PBEsol ΔSCF on r2SCAN+rVV10 geometries run on bare NiSi(010), in the setting Pnma, whose b is the shortest axis, surface Ni atom (bonded to H and 4 Si, and to Si of the adsorbate; 0.2 Å above the adsorbate-free surface's top heavy atom) beside intact adsorbed SiH3(NEt2), coverage 0.89 per nm² (remark: its lab check passed, but had no case like this; the thin slab distorts; the surface is metastable, as it has a lower form) finished: ΔE_B(Ni 2p3/2) relative to the substrate line = 0.01 eV
r2SCAN meta-GGA run on SiC (silicon carbide) [F-43m, No. 216], under uniaxial compression along [111], all other stress components relaxed finished: minimum Si–C distance at maximum stress among atoms that are neighbors in the unstrained crystal = 1.73 Å, length of the longest original Si–C bond at the stress maximum = 1.88 Å
RPBE//rev-vdW-DF2 run on atomic H adsorbed on Si-terminated CoSi2(111) precovered with 2.7 Me-amd per nm², 1.49 nm² cell, Me-amd: N,N'-dimethylacetamidinate (remark: the same calculation in rev-vdW-DF2 missed its lab check on clean surfaces; the layer rearranges into a lower form than its reference; the clean surface's cell may differ in width) finished: change in adsorbate binding energy from the clean surface (positive = weakened, negative = strengthened) = 0.12 eV
r2SCAN on HSE06 geometries run on diamond cubic Si [Fd-3m], Au on Si's site next to S on Si's site, charge +1, spin 1, about C3v symmetry, nucleus: Si with 3 Si at 2.33 to 2.34 Å and 1 Au at 2.40 Å, 2.4 Å from the atom with the most spin, mean of 3 alike (remark: the ground state is unsure) finished: atomic spin population (Voronoi partitioning) = 0.247 electrons
RPBE on rescaled r2SCAN geometries run on Pt2Al3 [P-3m1, No. 164], unsupported nanowire of diameter 0.65 nm with its axis along [10-10], made, 15 atoms per unit cell, composition Al9Pt6, T = 300 K, transport along the wire axis (remark: not checked against measurements; partly reconstructed from the ideal cut; very sensitive to the Fermi level) finished: ballistic conductance G_b = 3.56 G₀, Sharvin conductance per unit area = 0.820 ×10¹⁵ S/m², conductance per unit cross section relative to bulk in the ballistic limit = 1.72, relative conductivity σ/σ_bulk (constant-τ approximation, same τ for both) = 0.904
DFT (PBEsol) run on Ir (iridium) [Fm-3m, No. 225], foreign W atom on the (111) crystal face, fcc-site adsorption of atomic W on the terrace, line density 1 per 8.1 Å of step, non-reconstructed (332) vicinal face with close-packed B steps (triangular risers), 12.5 Å terrace width finished: vertical distance above the unrelaxed terrace plane = 1.73 Å, closest W-Ir contact = 2.35 Å
r2SCAN meta-GGA run on amorphous indium gallium zinc oxide with an atomic ratio of In:Ga:Zn = 1:4:1, O atom (bonded to 1 In, 2 Ga and 1 Zn; 2.68 Å from the defect) at an O vacancy holding one H (charge +1; as H on metal; the missing O was bonded to 2 Ga; nearest metals Ga at 1.8 Å, Ga at 2.4 Å, Zn at 2.7 Å, Ga at 2.9 Å and Zn at 3.0 Å) (remark: such values missed their lab check; a learned potential made the glass) finished: ¹⁷O C_Q = -2.57 MHz, asymmetry η_Q of the quadrupole coupling tensor = 0.22
RPBE run on face-centered cubic cobalt, substitutional Nb atom (remark: this method missed its lab check) finished: principal value of the isotropic elastic dipole tensor, P (positive = expansive) = 7.2 eV